Calculated properties

MgNi3C (110) surface (No. 221), half a layer of Ni termination above MgNiC / r2SCAN / specific surface energy: 2.1 J m-2